Computed values

crystal & system & functional & remark & result \\
\hline
amorphous In-Ga oxide (In:Ga = 1:5) & O atom (bonded to 2 In and 1 Ga at 1.81 to 2.11 Å), defect-free, quenched sample 6 & HSE06 on r2SCAN geometries & such values missed their lab check; a learned potential made the glass & ¹⁷O quadrupolar coupling constant C_Q 5.40 MHz \\
amorphous-phase In$_{2}$O$_{3}$ & O atom (bonded to 4 In; 3.61 Å from the defect) at interstitial H (charge -1; as H on metal; nearest metals In at 1.7 Å, In at 3.1 Å, In at 3.1 Å, In at 3.2 Å and In at 3.5 Å) & LAK on r2SCAN geometries & such values missed their lab check; a learned potential made the glass; usually not the lowest form at this charge; includes a lasting rearrangement of the glass; the sign means little, as η is near 1 & ¹⁷O quadrupolar coupling constant C_Q 1.93 MHz \\
amorphous In-Ga oxide (In:Ga = 2:1) & O atom (bonded to 4 In at 2.08 to 2.37 Å), defect-free, quenched sample 4 & r²SCAN & such values missed their lab check; a learned potential made the glass & ¹⁷O quadrupolar coupling constant C_Q 2.19 MHz; quadrupolar asymmetry 0.41 \\
amorphous 1:2:1 indium-gallium-zinc oxide & O atom (bonded to 1 In, 1 Ga and 1 Zn; to 1 In and 2 Ga without the defect; 3.28 Å from the defect) at interstitial H (charge -1; as a hydroxyl; nearest metals Ga at 2.4 Å, Ga at 2.5 Å, In at 3.1 Å, Ga at 3.3 Å and Ga at 3.3 Å) & r²SCAN & such values missed their lab check; a learned potential made the glass; metals trap two of the electrons, and in HSE06 such forms are almost never as stable as charge +1; includes a lasting rearrangement of the glass & ¹⁷O quadrupolar coupling constant C_Q 4.25 MHz; quadrupolar asymmetry 0.77 \\
amorphous In-Ga-Zn oxide (In:Ga:Zn = 5:1:3) & O atom (bonded to 2 In and 2 Zn; 2.46 Å from the defect) at an O vacancy (charge +2; the missing O was bonded to 1 In and 3 Zn; nearest metals Zn at 2.2 Å, In at 2.2 Å, Zn at 2.3 Å, Zn at 2.3 Å and In at 2.8 Å) & LAK on r2SCAN geometries & such values missed their lab check; a learned potential made the glass & ¹⁷O quadrupolar coupling constant C_Q 1.79 MHz \\
amorphous InGaO_x (In/Ga = 1/1) & O atom (bonded to 2 In and 1 Ga; 3.24 Å from the defect) (the higher in coupling of 2 such) at an O vacancy (charge +2; the missing O was bonded to 1 In and 2 Ga; nearest metals In at 2.4 Å, Ga at 2.9 Å, In at 3.3 Å, Ga at 3.4 Å and Ga at 3.5 Å) & r²SCAN & such values missed their lab check; a learned potential made the glass; includes a lasting rearrangement of the glass & ¹⁷O quadrupolar coupling constant C_Q 5.86 MHz; quadrupolar asymmetry 0.39 \\
amorphous InZnO_x (In/Zn = 5/1) & O atom (bonded to 2 In and 1 Zn; to 3 In and 1 Zn without the defect; 3.69 Å from the defect) at interstitial H (charge -1; as a hydroxyl; nearest metals Zn at 2.4 Å, Zn at 2.4 Å, Zn at 2.5 Å, In at 2.5 Å and In at 3.1 Å) & r²SCAN & such values missed their lab check; a learned potential made the glass; metals trap two of the electrons, and in HSE06 such forms are almost never as stable as charge +1; includes a lasting rearrangement of the glass & ¹⁷O quadrupolar coupling constant C_Q -5.22 MHz; quadrupolar asymmetry 0.87 \\
amorphous 2:3:1 indium-gallium-zinc oxide & O atom (bonded to 1 In and 2 Ga; 2.37 Å from the defect) at interstitial H (charge -1; as H on metal; nearest metals Ga at 1.5 Å, Ga at 2.5 Å, Ga at 2.7 Å, In at 2.9 Å and In at 3.2 Å) & LAK on r2SCAN geometries & such values missed their lab check; a learned potential made the glass; usually not the lowest form at this charge & ¹⁷O quadrupolar coupling constant C_Q 4.27 MHz \\